formula & space group & functional & remark & result \\
\hline
ZrBr2 & R-3 & RPBE//rev-vdW-DF2 & not checked against measurements; has imaginary modes; open d shells are described poorly without a U & Gf at 200 °C vs. solid Zr and Br2 gas at 1 bar (harmonic) -0.923 eV/atom; Gf at 300 °C vs. solid Zr and Br2 gas at 1 bar (harmonic) -0.870 eV/atom; Gf at 400 °C vs. solid Zr and Br2 gas at 1 bar (harmonic) -0.818 eV/atom \\
gamma′-Ni3Al & Pm-3m & RPBE//rev-vdW-DF2 & not checked against measurements & ΔfG at T = 200 °C within the harmonic approximation -0.411 eV/atom; ΔfG at T = 300 °C within the harmonic approximation -0.410 eV/atom; ΔfG at T = 400 °C within the harmonic approximation -0.409 eV/atom \\